Simulation summary

amorphous SiO2 surface with an OH density of 4.1 nm⁻², bis(ethylcyclopentadienyl)ruthenium adsorbed on a full inhibitor layer of (tert-butyl)(dimethylamino)dimethylsilane (bound by SiMe2(tBu)(NMe2) + H* → SiC6H15* + C2H7N; 2.1 per nm²), less one molecule per cell,, surface cell area 1.45 nm² by rev-vdW-DF2//r2SCAN+rVV10 (remark: not checked against measurements; one patch of a glass that a learned potential made; the slab has a lower form) -> molecular adsorption energy (negative if bound) -0.80 eV
amorphous HfO2 surface with an OH density of 6.7 nm⁻², (cyclopentadienyl)tris(dimethylamido)zirconium adsorbed on a full inhibitor layer of butanethiol (bound by BuSH + OH* → C4H9S* + H2O; 3.3 per nm²), less one molecule per cell,, surface cell area 1.19 nm² by transition-state theory on r2SCAN+rVV10 (remark: not checked against measurements; one patch of a glass that a learned potential made; with estimated vibrations) -> Arrhenius activation energy of molecular desorption (250 °C) 0.90 eV, log10 of the prefactor of molecular desorption in s⁻¹ (250 °C) 19.0, log10 of the rate constant of molecular desorption in s⁻¹ (150 °C) 8.3, log10 of the rate constant of molecular desorption in s⁻¹ (250 °C) 10.4, log10 of the rate constant of molecular desorption in s⁻¹ (350 °C) 11.7
bare TiN(100), RuO4 adsorbed on a full inhibitor layer of octylphosphonic acid (bound by OctPO3H2 → PC8H18O3* + ½ H2; 5.0 per nm²), less one molecule per cell,, 1.78 nm² cell by transition-state theory on r2SCAN+rVV10 (remark: not checked against measurements; its electronic state is in doubt; with estimated vibrations) -> Arrhenius activation energy of molecular desorption (250 °C) 5.19 eV, log10 of the prefactor of molecular desorption in s⁻¹ (250 °C) 17.8, log10 of the rate constant of molecular desorption in s⁻¹ (150 °C) -44.0, log10 of the rate constant of molecular desorption in s⁻¹ (250 °C) -32.2, log10 of the rate constant of molecular desorption in s⁻¹ (350 °C) -24.2
W (110), bare, reaction [C4H9S]* + Hf(NEtMe)4 → NEtMe* + [C4H9S]Hf(NEtMe)3 (Hf(NEtMe)4 = tetrakis(ethylmethylamido)hafnium) at a full inhibitor layer of butanethiol (bound by BuSH → C4H9S* + ½ H2; 6.1 per nm²), less one molecule per cell,, 1.48 nm² surface unit cell, gas-phase pressure of 10 Pa by transition-state theory on r2SCAN+rVV10 (remark: not checked against measurements; from a constrained structure, not a true saddle; the reference layer relaxed to a lower form; with estimated vibrations) -> log10 of the prefactor of the reaction from the adsorbed state in s⁻¹ (250 °C) 9.4, log10 of the rate constant of the reaction from the adsorbed state in s⁻¹ (250 °C) -62.6